Simulation summary

amorphous InGaZnO4, O atom (bonded to 1 In and 2 Zn; 3.68 Å from the defect) at interstitial H (charge -1; as a hydroxyl; nearest metals Zn at 2.2 Å, Ga at 2.2 Å, Ga at 2.6 Å, Zn at 2.8 Å and In at 3.1 Å) by r²SCAN (remark: such values missed their lab check; a learned potential made the glass; metals trap two of the electrons, and in HSE06 such forms are almost never as stable as charge +1; includes a lasting rearrangement of the glass) -> oxygen-17 quadrupolar coupling C_Q 6.03 MHz, EFG asymmetry parameter η 0.57